Computed values

[DD-r2SCAN] low quartz (silicon(IV) oxide), complex of interstitial O and a substitutional P impurity at the Si site, global-minimum configuration found for each charge state (remark: not checked against measurements): defect relaxation volume for q = 0 = 5.4 Å³
[DFT (r2SCAN)] monoclinic zirconium(IV) oxide (#14), substitutional Au impurity at the Zr site, global-minimum configuration found for each charge state (remark: not checked against measurements): ΔV_rel (q = +2, EF = EV) = -1.0 Å³, relaxation volume in charge state +2 with the Fermi level at the conduction band minimum = -0.8 Å³
[hybrid DFT (HSE06)] 4H-carborundum, complex of a substitutional P impurity at the Si site and a substitutional F impurity at the C site, global-minimum configuration found for each charge state (remark: not checked against measurements): ΔV_rel (q = +2, EF = EV) = 3.8 Å³, relaxation volume in charge state +2 with the Fermi level at the conduction band minimum = 4.6 Å³, change in formation energy per unit tensile biaxial strain in the (001) plane for charge state +2 with the Fermi level at the valence band maximum = -192 meV/%, strain sensitivity of the defect formation energy under [100] uniaxial tensile stress, signed minimum over orientations (q = +2, Fermi level at VBM) = -135 meV/%, upper limit over orientations of the formation energy vs. tensile strain slope, uniaxial stress along [100], charge +2, Fermi energy at the valence band edge = -39 meV/%
[DD-r2SCAN] elemental silicon, F interstitial, global-minimum configuration found for each charge state: ΔV_rel (q = -1, EF = EV) = 5.7 Å³, relaxation volume in charge state -1 with the Fermi level at the conduction band minimum = 8.4 Å³, change in formation energy per unit tensile biaxial strain in the (001) plane for charge state -1 with the Fermi level at the valence band maximum = -44 meV/%, formation energy change per unit tensile strain under [110] uniaxial stress, q = -1, EF at the valence band maximum = -21 meV/%